HSE06 on r²SCAN geometries gives an O atom (bonded to 1 In, 1 Ga and 1 Zn; 3.90 Å from the defect) at an O vacancy (charge 0; the missing O was bonded to 1 In and 2 Zn; nearest metals Zn at 1.7 Å, Zn at 1.7 Å, In at 2.5 Å, Ga at 3.6 Å and Zn at 3.6 Å) in a-InGaZnO4 obtained at a quenching rate of 270 K ps⁻¹ (remark: such values missed their lab check; a learned potential made the glass) an electric quadrupole coupling constant C_Q of the O-17 nucleus of 3.48 MHz.